First-principles data

Y$_{6}$Pt$_{2}$In (Immm) | r²SCAN | ε$_{2}$^inter(3 eV): 9.2 | ε$_{2}$^inter(5 eV): 7.7
LaRuIn$_{4}$ (Pmma) | r²SCAN | ε$_{2}$^inter(0.5 eV): 20 | ε$_{2}$^inter(0.75 eV): 20 | ε$_{2}$^inter(1 eV): 23 | ε$_{2}$^inter(1.25 eV): 35 | ε$_{2}$^inter(1.5 eV): 32 | ε$_{2}$^inter(2 eV): 23
CaMg$_{8}$Ir$_{4}$ (I4/mmm) | r²SCAN | ε$_{2}$^inter(0.5 eV): 72 | ε$_{2}$^inter(0.75 eV): 43 | ε$_{2}$^inter(1 eV): 25 | ε$_{2}$^inter(1.25 eV): 16 | ε$_{2}$^inter(1.5 eV): 14 | ε$_{2}$^inter(2 eV): 12
Ba$_{2}$AuAs$_{2}$ (C2/m) | r2SCAN+rVV10 | ε$_{2}$^inter(0.5 eV): 4.7 | ε$_{2}$^inter(0.75 eV): 3.6 | ε$_{2}$^inter(1 eV): 3.2 | ε$_{2}$^inter(1.25 eV): 6.1 | ε$_{2}$^inter(1.5 eV): 10 | ε$_{2}$^inter(2 eV): 13